DFT results

CsBBr₄ in Cmcm, No. 63; r²SCAN+rVV10 shifted to the HSE06 gap; a-axis refractive index at 589 nm 1.66; nb(589 nm) 1.68; refractive index along the c axis at 589 nm 1.66
C₈H₈CuN₁₄O₄ in P2₁/c, No. 14; r²SCAN+rVV10 shifted to the HSE06 gap; refractive index in the long-wavelength limit 1.68; ε∞ 2.82; refractive index at a wavelength of 589 nm 1.70; optical birefringence (λ → ∞) 0.353; Δn at 589 nm 0.373; Abbe's number 46
La₂Si₃O₉ in C2/m, No. 12; r2SCAN meta-GGA; 5d orbital population per La atom (occupied states) 1.1; La 5d-band center vs. VBM (occupied states) -2.77 eV; 4f orbital population per La atom (occupied states) 0.2; La 4f-band center vs. VBM (occupied states) -1.73 eV; 3p orbital population per Si atom (occupied states) 0.9; Si 3p-band center vs. VBM (occupied states) -4.82 eV
Na2RaSn in Pmmn; r2SCAN meta-GGA; absorption cross section per unit volume of a small sphere in water from 400 to 700 nm 22 μm²/μm³; absorption cross section per unit volume of a small sphere in water from 700 to 1350 nm 3.4 μm²/μm³
Li₃SrP₂ in C2/m, No. 12; r²SCAN shifted to the HSE06 gap; index of refraction at 589 nm along a principal axis tilted 3° from a 3.00; nb(589 nm) 3.04; n (λ = 589 nm, E nearly ⊥ ab) 3.21
Rb₃Na₂AuSb₂ in R3̄m, No. 166; r²SCAN + spin-orbit coupling; VB spin splitting 0.00 meV; k-linear spin-splitting coefficient of the valence band 0.00 eV Å; conduction-band spin splitting Δc 0.00 meV; conduction-band spin-splitting coefficient α 0.00 eV Å
Co₃CrO₈ in Cc, No. 9; r²SCAN+U; linear pressure coefficient of Eg -3.2 meV/GPa; calculated ∂Eg/∂(ln V) 0.50 eV; calculated V(∂Eg^dir/∂V) 0.22 eV; volume scaling exponent of the magnetic moment 0.92; bulk modulus 159 GPa
cubic EuF₂; r2SCAN meta-GGA; elastic constant C11 124 GPa; elastic constant C12 53.5 GPa; elastic constant C44 31.3 GPa [observed: C11 121.6 GPa (fluorite, single crystal, 77 K, ultrasonic), C12 43.4 GPa (fluorite, single crystal, 300 K, ultrasonic), C44 29.91 GPa (single crystal)]
V₄OF₁₁ in P1, No. 1; r²SCAN+U; magnetic ordering (Curie) temperature 47 K; mean-field ordering temperature 215 K; Curie–Weiss temperature 113 K; magnon bandwidth 174 meV; magnon stiffness 37 meV Å²; exchange constant A 0.52 pJ/m
Mn3Pd4Al in I4/mmm; r2SCAN meta-GGA; real part of the dielectric constant at a wavelength of 633 nm -0.80; ε2 at 633 nm 22
KBi₂Cl₇ in P1̄, No. 2; r²SCAN+rVV10; energy above the hull (EAH) 1 meV per atom; cohesive energy (E_coh) 2.99 eV atom⁻¹; crystallographic density Dx 4.13 g cm⁻³; DFT+SOC formation energy -1.385 eV atom⁻¹
MgPt₅Ga in P4/mmm, No. 123; r2SCAN meta-GGA; real part of the dielectric constant at a wavelength of 633 nm -6.1; ε2 at 633 nm 21